Crystal; Space group; Case; Theory; Remark; Result; expt.
PbBr₂ (lead bromide); #64; two-dimensional structure, 2 layers; r2SCAN+rVV10; -; "avg. NN distance r_NN 3.039 Å; thickness t measured between outermost atomic centres 9.885 Å; average layer spacing d_avg 6.514 Å"; -
Sc₂OSeTe; #160; (112̄0) surface plane, 3.7 Å film; PBEsol; -; E_vac − E_CBM 4.20 eV; -
intermetallic TaW; #65; (100) surface plane, 4.8 Å film; AM05; doubtful: it includes the strain energy of another functional's geometry; γ_surf 3.72 J m-2; -
hexagonal YSi₂; -; neutral Si-site vacancy, 24-atom cell, Y-rich; PBEsol; -; formation energy E_f -1.33 eV; -
α-GeTe; R3m; (11-20) surface, 4.2 Å film; PBEsol; -; E_vac − E_CBM 4.10 eV; GeTe (R3m): electron affinity 4.2 eV (2e+20 carriers per cm³, from Al-Al2O3-GeTe junction, tunnelling)
ordered Al₀.₇₅In₀.₂₅N; #47; -; WC; -; average volume per atom 9.5 Å³ per atom; -
LiSrAl3P4; P-43m; -; PBE+D3; -; average volume per atom 22.4 Å³ per atom; -
ordered In₀.₅Al₀.₅Sb; #160; -; HSE06@PBE; -; computed lowest direct band-gap energy E_dir 0.776 eV; -